DFT results

InCo2Zr (#71); PBEsol; net moment: 0.26 μB/atom
Ga2SeS (R3m), +1% uniaxial strain along [1-100]; DD-RSH-CAM+SOC; computed band gap: 2.21 eV
MgHg4Se5 (I-4m2), on the lattice of MgHg4S5; r2SCAN; mean distance to the nearest neighbour: 2.532 Å; mean distance from the Se site to its 4 nearest neighbours: 2.544 Å
Hf2PdSi2 (Immm); HSEsol; volume: 16.2 Å³/atom
Mo5ZrC6 (#123); WC; density of states within about 0.4 eV of the Fermi level: 0.570 states/eV per atom
Rh5Ag2 (#139), uniaxial strain ε = +1% along [001]; PBEsol; volume: 14.4 Å³/atom
In2HfN2 (#6); rVV10; density: 8.453 g/cm³; mean distance to the nearest neighbour: 2.172 Å; lattice constant a: 6.254 Å; lattice constant b: 3.315 Å; lattice constant c: 8.641 Å; β of the conventional cell: 107.0 °
Na2CuAsTe4 (I-42m); r2SCAN (remark: without LO-TO splitting); top optical phonon: 205 cm-1
ordered BeCdSe0.5Te1.5 (#38); r2SCAN (remark: without LO-TO splitting); top optical phonon: 456 cm-1
L12 Pd3Fe (#221), at 2.5 GPa; r2SCAN+SOC; net moment: 1.10 μB/atom; vs experiment: Pd3Fe (Cu3Au type, Pm-3m) at ambient pressure: saturation moment per atom = 1.1 μB (atomically ordered, low temperature)
Al2MgSe4 (#66); MACE-MPA-0 (machine-learned potential); lowest optical phonon at the zone centre (negative if imaginary): -94.95 cm⁻¹
CdScLaLi (#216); r2SCAN; density: 4.837 g/cm³; mean distance to the nearest neighbour: 3.233 Å; lattice constant a: 7.467 Å; mean distance from the Li site to its 8 nearest neighbours: 3.233 Å
4H-SiC; HSE06+BSE; refractive index at 589 nm with excitons: 2.702; vs experiment: refractive index = 2.6 (4H, 300 K, approximate, below the gap and above infrared absorption bands)
WVSe2Te2 (#187); r2SCAN+rVV10 (remark: without LO-TO splitting); top optical phonon: 322 cm-1
Ti4CN2 (I4/mmm); PBEsol (remark: without LO-TO splitting); top optical phonon: 730 cm-1
AgSrAsO4 (#63), keeping the CaAgAsO4 lattice; HSE06; computed band gap: 3.16 eV
Sn4Fe2RuIrSr2 (#21), keeping the Sr2IrRuFe2Ge4 lattice; LDA; net moment: 0.18 μB/atom
PdKRbBr4 (#47), at 6 GPa; HSE06; computed band gap: 2.27 eV
ordered InP0.5Sb0.5 (#122); PBEsol; shear modulus (Hill average): 25.52 GPa; Young's modulus (Hill average): 65.97 GPa; elastic constant C11: 75.91 GPa; elastic constant C12: 41.31 GPa; elastic constant C13: 41.97 GPa; elastic constant C33: 74.41 GPa
MoZrN (#129); PBEsol; energy of formation: -1.27 eV/atom
PtZr2S3Se3 (#156); optB88-vdW; mean electron mass: 0.60 m_e
CuInGe (F-43m); PBEsol; energy of formation: 0.23 eV/atom
NiAg4Sn (C2/m); AM05; energy of formation: 0.08 eV/atom
K2InGaS4 (I-4); PBEsol; lowest optical phonon at the zone centre (negative if imaginary): 56.50 cm⁻¹; mean electronic relative permittivity: 4.678; long-wavelength refractive index (mean over directions): 2.163; birefringence (extraordinary less ordinary index): -0.081